{"compound": "(001) Hf1 P1 V1 surface", "space_group": "Pnma", "system": "Hf-terminated, with P beneath", "method": "DFT (r2SCAN)", "surface energy [J m⁻²]": 2.5}